Simulation summary

LAK on r2SCAN geometries gives a Ga atom (bonded to 4 O; 3.28 Å from the defect) at an O vacancy holding one H (charge -1; as H on metal; the missing O was bonded to 1 In, 1 Ga and 1 Zn; nearest metals Zn at 1.7 Å, In at 2.0 Å, Ga at 2.6 Å, Ga at 3.4 Å and Ga at 3.6 Å) in amorphous InGaZnO4 (cooled at 3 K/ps) (remark: such values missed their lab check; a learned potential made the glass; metals trap two of the electrons, and in HSE06 such forms are almost never as stable as charge +1) a NQCC C_Q for Ga-71 of 12.8 MHz.
DFT-r2SCAN predicts that a Ga atom (with a share of the trapped electrons; neighbours O at 1.84, 1.84 and 1.87 Å; nearest metal Ga at 2.40 Å; 1.68 Å from the defect) at an O vacancy (charge 0; the missing O was bonded to 2 Ga and 1 Zn; nearest metals Ga at 1.6 Å, Ga at 1.7 Å, Zn at 2.6 Å, Ga at 3.0 Å and Ga at 3.3 Å) in Ga-Zn-O in the amorphous phase (Ga:Zn at. ratio 5:1) (remark: such values missed their lab check; a learned potential made the glass) has a NQCC C_Q for Ga-71 of -12.2 MHz and an EFG asymmetry parameter η of 0.40.
LAK on r2SCAN geometries predicts that a Ga atom (bonded to 4 O; 2.92 Å from the defect) at an O vacancy (charge +2; the missing O was bonded to 1 In and 2 Ga; nearest metals In at 2.2 Å, Ga at 2.4 Å, Ga at 2.8 Å, Ga at 2.9 Å and Zn at 3.0 Å) in amorphous oxide with a metal composition of In:Ga:Zn = 1:3:2 (remark: such values missed their lab check; a learned potential made the glass; the sign means little, as η is near 1) has a NQCC C_Q for Ga-71 of 19.4 MHz.
DFT-r2SCAN gives a Ga atom (with a share of the trapped electrons; neighbours O at 1.85, 1.93 and 1.96 Å; nearest metal Ga at 2.58 Å; 1.58 Å from the defect) at an O vacancy holding one H (charge -1; as H on metal; the missing O was bonded to 2 Ga and 1 Zn; nearest metals Ga at 1.4 Å, Ga at 1.6 Å, Zn at 1.7 Å, Zn at 3.2 Å and Zn at 3.3 Å) in Ga-Zn-O in the amorphous phase (Ga:Zn at. ratio 1:5) (remark: such values missed their lab check; a learned potential made the glass; it may ionize in a larger cell; metals trap two of the electrons, and in HSE06 such forms are almost never as stable as charge +1) a NQCC C_Q for Ga-71 of -28.2 MHz and an EFG asymmetry parameter η of 0.34.
LAK on r2SCAN geometries predicts that a Ga atom (bonded to 4 O; to 5 O without the defect; 1.98 Å from the defect) at an O vacancy (charge +2; the missing O was bonded to 4 Ga; nearest metals Ga at 2.0 Å, Ga at 2.1 Å, Ga at 2.5 Å, Ga at 2.7 Å and Ga at 3.1 Å) in glassy Ga2O3 (remark: such values missed their lab check; a learned potential made the glass) has a NQCC C_Q for Ga-71 of -22.8 MHz.
r2SCAN with semicore states gives a Ga atom (bonded to 4 O at 1.83 to 1.95 Å) in In-Ga-O in the amorphous phase (In:Ga at. ratio 1:2) (defect-free, quenched sample 3) (remark: such values missed their lab check; a learned potential made the glass) a NQCC C_Q for Ga-71 of 24.7 MHz.
HSE06 on r2SCAN geometries predicts that a Ga atom (bonded to 4 O; 3.10 Å from the defect) at interstitial H (charge -1; as H on metal; nearest metals Zn at 1.7 Å, Ga at 2.0 Å, Zn at 2.0 Å, Ga at 3.1 Å and Zn at 3.2 Å) in amorphous oxide with a metal composition of In:Ga:Zn = 2:1:2 (remark: such values missed their lab check; a learned potential made the glass; usually not the lowest form at this charge) has a NQCC C_Q for Ga-71 of -7.5 MHz.
HSE06 on r2SCAN geometries predicts that a Ga atom (bonded to 4 O; 3.13 Å from the defect) at interstitial H (charge -1; as a hydroxyl; nearest metals Ga at 2.6 Å, Ga at 2.7 Å, Ga at 2.8 Å, Ga at 2.9 Å and Ga at 3.0 Å) in In-Ga-O in the amorphous phase (In:Ga at. ratio 1:5) (remark: such values missed their lab check; a learned potential made the glass; metals trap two of the electrons, and in HSE06 such forms are almost never as stable as charge +1; includes a lasting rearrangement of the glass) has a NQCC C_Q for Ga-71 of 15.8 MHz.